1. Mg₃HgGe₂Se₈ (C2, monoclinic): optB88-vdW (remark: doubtful) hole effective mass mh* harmonically averaged over directions 0.984 m_e
2. Pb₄Hf₂TiSnO₁₂ (I4mm, tetragonal): LAK hole effective mass mh* harmonically averaged over directions 0.688 m_e, enthalpy of mixing ΔH_mix from the P4mm end members Pb₂HfTiO₆ and Pb₂HfSnO₆ 1.480 meV atom⁻¹
3. Sc₃Al₂N₅ (C2/m, monoclinic): DFT (r2SCAN) hole effective mass mh* harmonically averaged over directions 0.435 m_e
4. monoclinic GeAs, 2D slab, 2 layers thick: rev-vdW-DF2 hole effective mass mh* harmonically averaged over directions 0.485 m_e
5. CaTiO3 (R-3): r2SCAN+rVV10 (remark: doubtful) hole effective mass mh* harmonically averaged over directions 2.033 m_e
6. MgCd₂TeS₂ (Cc, monoclinic): PBE+D3(BJ) (remark: doubtful) hole effective mass mh* harmonically averaged over directions 0.748 m_e
7. MoSeTe (Cm, monoclinic): rev-vdW-DF2 hole effective mass mh* harmonically averaged over directions 1.573 m_e
8. SnSSe (Pmn21), sheet, 2 layers: PBE+D3(BJ) hole effective mass mh* harmonically averaged over directions 0.575 m_e
9. Sn5S9Se (Cm), sheet, 2 layers: DFT-LDA hole effective mass mh* harmonically averaged over directions 0.448 m_e
10. Sr₆AlGaN₆ (P6̄, hexagonal): DFT (PBE) (remark: doubtful) hole effective mass mh* harmonically averaged over directions 1.605 m_e
11. ZrSSe, 2D slab: DFT (PBEsol) hole effective mass mh* harmonically averaged over directions 0.169 m_e
12. Sn₂GeSe₆ (C2/m, monoclinic), 2D slab, thickness 1 layer: r2SCAN+D3(BJ) hole effective mass mh* harmonically averaged over directions 0.379 m_e
13. Ge2As2O (Cmc21): mBJ hole effective mass mh* harmonically averaged over directions 0.509 m_e
14. GeSe₂ (Fdd2, orthorhombic): DFT-LDA hole effective mass mh* harmonically averaged over directions 2.962 m_e
15. Zn₄Cd₄S₄Se₃Te (Pm, monoclinic): DFT (PBE) hole effective mass mh* harmonically averaged over directions 0.238 m_e, enthalpy of mixing ΔH_mix from the Pm end members Cd₈S₄Se₃Te and Zn₈S₄Se₃Te 16.16 meV atom⁻¹
16. NaAgCo₂O₄ (P1̄, triclinic): DFT (PBEsol) (remark: doubtful: it relaxed to a cell whose proportions differ from the given one's by over 8%) hole effective mass mh* harmonically averaged over directions 3.304 m_e
17. W₂S₃Se (Pm, monoclinic), 2D slab, thickness 1 layer: r2SCAN+rVV10 hole effective mass mh* harmonically averaged over directions 0.405 m_e
18. Tl2O (R-3m), sheet, 2 layers: LDA (VWN) hole effective mass mh* harmonically averaged over directions 0.252 m_e
19. CdInGaSe₄ (I4̄, tetragonal): DFT (r2SCAN) hole effective mass mh* harmonically averaged over directions 0.346 m_e, modulus of rigidity (Hill average) 18.80 GPa, modulus of elasticity (Hill average) 47.69 GPa, elastic stiffness coefficient c11 49.29 GPa, elastic stiffness coefficient c12 27.22 GPa, elastic stiffness coefficient c13 26.63 GPa
20. W₂Se₃Te (P2₁/m, monoclinic): optB86b-vdW hole effective mass mh* harmonically averaged over directions 1.002 m_e
21. ZrGeSi₄N₈ (F4̄3m, cubic): GFN1-xTB (tight binding) (remark: doubtful) hole effective mass mh* harmonically averaged over directions 3.614 m_e
22. willemite-II Si₃N₄ (I4̄3d, cubic): revTPSS (remark: doubtful) hole effective mass mh* harmonically averaged over directions 1.313 m_e
23. Ba₄HfZrSn₂O₁₂ (I4/mmm, tetragonal): DFT (PBE) (remark: doubtful) hole effective mass mh* harmonically averaged over directions 1.325 m_e
24. CdAlInO₄ (Imma, orthorhombic): DFT (PBE) (remark: doubtful) hole effective mass mh* harmonically averaged over directions 1.423 m_e